Calculations on LaBi<sub>2</sub>O<sub>4</sub>Cl in P4/mmm (+0.5% biaxial strain parallel to (001)) with HSE06 yield a lowest photon energy hν with α ≥ 10 μm⁻¹ of 4.113 eV, a reflectance at 589 nm of 15.59 %, an index of refraction at 589 nm of 2.305, a 589 nm extinction coefficient of 0.000, an index of refraction at 193 nm of 2.776 and a 193 nm extinction coefficient of 1.269.
With SCAN+rVV10, we obtain for SnO in Pca21 a lowest photon energy hν with α ≥ 10 μm⁻¹ of 2.855 eV, a reflectance at 589 nm of 24.13 %, an index of refraction at 589 nm of 2.931, a 589 nm extinction coefficient of 0.000, an index of refraction at 193 nm of 1.526 and a 193 nm extinction coefficient of 1.260. Experimentally, SnO (P4/nmm) has a refractive index of 2.78 (at 589 nm).